Calculated properties

| compound | space group | theory | calculated E_g [eV] |
|---|---|---|---|
| ordered K0.5Na0.5LiSO4 | P212121 | HSE06 | 7.34 |
| Co3RuIr4 | P4/mmm | r2SCAN | 0.00 |
| Hf3TiN4 | Pm-3m | HSE06 | 0.00 |
| AcI2Br | Cmcm | HSE06 | 3.67 |
| Sr3ZnRhO6 | R-3c | HSE06 | 1.35 |
| KAl(SeO4)2 | P-3 | HSE06 | 5.85 |
| SrCaMg30O32 | P4/mmm | HSE06 | 6.18 |
| PtCuSb | Cmce | HSE06 | 0.00 |